{"compound": "SiO₂(101) surface in the α-cristobalite phase with a silanol number of 4.9 OH/nm² (single silanols)", "system": "etch step (*O)3SiF + MeOH(g) → (*O)2SiF(OCH3) + *OH (MeOH breaking the Si-O back bond), simulation cell of 1.63 nm²", "method": "r2SCAN+rVV10", "change in the cell's outward dipole (with the products adsorbed, from the surface before the step) [e Å]": 0.31}
{"compound": "(0001) face of beta-Si₃N₄ carrying 6.0 OH and 6.0 NH groups per square nanometer", "system": "etch step (*N)2SiF2 + HF(g) + NH3(g) → (*N)SiF3 + *NH + NH3(g) (HF breaking the Si-N back bond, with NH3 as the proton's relay; once the site has reacted with 1 HF; the site also has a dative bond to *NH2), simulation cell of 1.50 nm²", "method": "r2SCAN+rVV10", "remark": "the surface is metastable, as it has a lower form", "change in the cell's outward dipole (after the step, with any gaseous product gone, from the surface before the step) [e Å]": 0.16}
{"compound": "H/Si(100)-(2×1) with H-Si-Si-H dimers", "system": "etch step (*O)(*Si)(*SiH)SiH + HCl(g) → (*O)(*SiH)SiHCl + *SiH (HCl breaking the Si-Si back bond; O inserted in one of its back bonds), simulation cell of 1.18 nm²", "method": "r2SCAN+rVV10", "change in the cell's outward dipole (with the products adsorbed, from the surface before the step) [e Å]": -0.09}